First-principles data

Crystal; Case; Functional; Remark; Result
the gas-phase dissociative electron attachment e⁻ + C2Cl4 → CCl2CCl + Cl⁻; parent molecule: tetrachloroethylene; PBE0-D3(BJ)//ωB97X-D3(BJ); not checked against measurements; 0 K thermochemical limit for the reaction 0.25 eV
fcc Rh; Y_Rh defect; GGA-PBEsol; this method missed its lab check; isotropic elastic dipole (positive for lattice expansion) 16.4 eV
dissociative (e,2e) reaction of gas-phase SiHFClI leading to neutral SiFClI and the H⁺ ion; -; r²SCAN-D4//ωB97X-D3(BJ); not checked against measurements; 0 K thermochemical limit for the reaction 17.25 eV
isolated neutral Ti–Ag atom pair; lowest electronic state found, spin-unrestricted; scalar-relativistic r²SCAN; -; "⟨S²⟩ at 0.6 Å 3.77; ⟨S²⟩ at 0.7 Å 3.77; ⟨S²⟩ at 0.8 Å 3.78; ⟨S²⟩ at 0.9 Å 3.78; ⟨S²⟩ at 1 Å 3.79; ⟨S²⟩ at 1.1 Å 3.79"